DFT results

SevenNet-l3i5 (machine-learned potential) run on ordered K0.5Na0.5LiTe (110) (Pmma, No. 51), t_film = 4.6 Å finished: surface energy per unit area = 0.25 J/m²
r2SCAN run on HfTiNbN3 (C2, No. 5), As at the N position (As_N) (site 2 of 3), 1 in every 15 substituted finished: substitution energy E_sub = 4.86 eV
PBE run on ordered Sn0.5Ge0.5O2 (100) (Pmn21, No. 31), t_film = 7.7 Å finished: ionization energy = 6.66 eV
PBE run on Ni, (110)-oriented film, roughly 9 Å in thickness, outermost Ni sites occupied by Pd finished: magnetic moment per atom = 0.58 μB per atom
HSE06@PBE run on wurtzite GaP (11-20), t_film = 3.8 Å finished: electron affinity = 3.54 eV; vs experiment: GaP (F-43m): electron affinity = 4 eV (300 K)
PBE run on ordered Bi2S0.5Se2.5, Pb at the Bi position (Pb_Bi) (site 2 of 4) in a sheet, 1 in every 8 substituted (remark: doubtful) finished: electron work function = 5.80 eV
PBE run on ordered Ga0.5Al0.5N (11-20) (P3m1, No. 156), t_film = 7.9 Å finished: surface energy per unit area = 1.91 J/m²
PBE run on Ta2O5 (Pmmn), (010) surface, 19.7 Å film finished: average nearest-neighbor distance ⟨dNN⟩ = 1.929 angstrom, separation of the film's two opposite outermost atomic planes = 17.63 angstrom, minimum distance between any two atoms = 1.889 angstrom